Calculated properties

1. Pb2Zr2N3Cl3 [Pmm2]: PET-MAD-S 1.6 (machine-learned potential) (remark: doubtful: it relaxed to a cell whose proportions differ from the given one's by over 8%) ΔH_f -0.83 eV/atom
2. ScK3I6 [Fm-3m, No. 225]: GGA-PBE ΔH_f -1.45 eV/atom
3. Pd9V5As7 [Amm2, No. 38]: GGA-PBE ΔH_f -0.33 eV/atom
4. Ru4GeP [P4mm, No. 99]: PET-OMat-S (machine-learned potential) ΔH_f -0.11 eV/atom
5. FeScGe [P-62m, No. 189]: vdW-DF-C09 ΔH_f -0.59 eV/atom
6. ZrHfSn2O6 [P4/mmm, No. 123]: MACE-MPA-0 (machine-learned potential) ΔH_f -2.50 eV/atom
7. ReSSe [R3m]: PET-OMat-S (machine-learned potential) (remark: doubtful: it includes the strain energy of another functional's geometry) ΔH_f -0.17 eV/atom
8. sodium yttrium sulfide [R-3m, No. 166]: GGA-PBE ΔH_f -1.87 eV/atom
9. AuLiO [Fddd, No. 70]: GGA-PBEsol (remark: doubtful: it includes the strain energy of another functional's geometry) ΔH_f -0.94 eV/atom
10. Hg2P3 [C2/m, No. 12]: GGA-PBE (remark: doubtful: it includes the strain energy of another functional's geometry) ΔH_f 0.10 eV/atom
11. In2SeS [Pmn2_1, No. 31]: GGA-PBE ΔH_f -0.49 eV/atom
12. CuNiRu2 [Cm, No. 8]: PET-OMat-S (machine-learned potential) ΔH_f 0.21 eV/atom
13. Hf2S3Se [P3m1, No. 156]: GGA-PBE (remark: doubtful: it includes the strain energy of another functional's geometry) ΔH_f -1.58 eV/atom
14. ZnSn2F6 [Immm, No. 71]: PET-MAD-S 1.6 (machine-learned potential) ΔH_f -2.38 eV/atom
15. VHI [P6_3/mmc, No. 194]: r²SCAN (remark: doubtful: it includes the strain energy of another functional's geometry) ΔH_f -0.14 eV/atom
16. WHfC [P3m1, No. 156]: WC ΔH_f -0.45 eV/atom
17. SnNbPb2O6 [P4/mmm, No. 123]: GGA-PBEsol ΔH_f -1.73 eV/atom
18. Zn3Cd5S4Se4 [Cm, No. 8]: revTPSS (remark: doubtful: it includes the strain energy of another functional's geometry) ΔH_f -0.56 eV/atom
19. TiSnSi2O8 [P3], P3 order with 50% unlike pairs: MACE-MPA-0 (machine-learned potential) ΔH_f -2.62 eV/atom
20. Bi8Se3S [P3m1, No. 156]: PET-OMAD-S (machine-learned potential) ΔH_f -0.20 eV/atom
21. GeSnO3 [Amm2, No. 38]: PW91 (remark: doubtful: it includes the strain energy of another functional's geometry) ΔH_f -1.26 eV/atom
22. VTa2Si6 [C222, No. 21]: GGA-PBEsol ΔH_f -0.57 eV/atom
23. HfSi2O6 [C222, No. 21]: GGA-PBEsol ΔH_f -3.01 eV/atom
24. copper(II) sulfide [Fm-3m, No. 225]: WC (remark: doubtful: it includes the strain energy of another functional's geometry) ΔH_f -0.16 eV/atom [experiment: CuS (covellite, P63/mmc): formation enthalpy = -53.1 kJ/mol (298.15 K)]